crystal, symmetry, system, functional, remark, result
PbMg7Ga16Te16Se16, C2, -, HSEsol, -, volume 28.5 Å³ per atom
Er2Ir2Al intermetallic, Immm, (0 0 1) slab, r²SCAN, "on (001), C next to Er, H to Er and Ir", barrier to splitting adsorbed CH4 in r2SCAN 1.03 eV; barrier to splitting gaseous CH4 in r2SCAN 0.905 eV; energy of CH4's fragments side by side in r2SCAN 0.05 eV; transition-state energy for splitting CH4 in r2SCAN 0.91 eV
TiNb3Sn2C2, P3m1, -, r²SCAN, -, shear modulus 80 GPa; Young's modulus 204 GPa
Pd2B, Pnnm, (010) surface, RPBE, -, surface energy 1.30 J/m²
Y2GaSn intermetallic, P21/m, (1 0 -1) slab, RPBE, -, adsorption energy of H by RPBE -0.19 eV; adsorption energy of OH by RPBE -1.44 eV; adsorption energy of H less that of OH by RPBE 1.25 eV
CoSn, P63/mmc, (10-10) surface, r²SCAN, -, work function 4.39 eV
Ag2HgGeSeS3, Pc, -, r²SCAN, -, volume 23.9 Å³ per atom
Hf3Ir5B2, P4/mbm, -, r²SCAN+rVV10, -, bulk modulus 278 GPa